Simulation summary

| Crystal | Space group | Functional | Average volume per atom [Å3/atom] |
|---|---|---|---|
| Cs3BaBi4O12 | Im-3m, No. 229 | r2SCAN+rVV10 | 16 |
| Zn2SiSe4 | P-42m, No. 111 | r2SCAN+rVV10 | 23 |